First-principles data

We ran r2SCAN on La3Pt2Si (space group #63) and found that its spin polarisation of the current, negative for the minority spin is 0.0 %, its lowest plasma frequency of any direction is 2.34 eV, its highest plasma frequency of any direction is 3.04 eV, its resistivity times mean free path is 24.7 10⁻¹⁶ Ω m², its resistivity times mean free path, along the best axis is 19.6 10⁻¹⁶ Ω m² and its resistivity times mean free path, along the worst axis is 30.3 10⁻¹⁶ Ω m².
We ran r2SCAN+rVV10 on CaPd5 (space group #191) and found that its spin polarisation of the current, negative for the minority spin is 0.0 %, its root-mean-square Fermi velocity is 4.44 10⁵ m/s, its lowest plasma frequency of any direction is 4.56 eV, its resistivity times mean free path is 9.6 10⁻¹⁶ Ω m², its resistivity times mean free path, along the best axis is 6.7 10⁻¹⁶ Ω m² and its resistivity times mean free path, along the worst axis is 12.2 10⁻¹⁶ Ω m².
We ran PBEsol on Cs2Mo3Te3 (space group P-6m2) and found that its spin polarisation of the current, negative for the minority spin is 0.0 % and its ratio of the highest to the middle plasma frequency is 5.1.
We ran r2SCAN on Pd3As (space group I-4) and found that its spin polarisation of the current, negative for the minority spin is 0.0 %, its lowest plasma frequency of any direction is 2.18 eV, its highest plasma frequency of any direction is 3.32 eV, its resistivity times mean free path is 25.1 10⁻¹⁶ Ω m², its resistivity times mean free path, along the best axis is 16.3 10⁻¹⁶ Ω m² and its resistivity times mean free path, along the worst axis is 34.5 10⁻¹⁶ Ω m².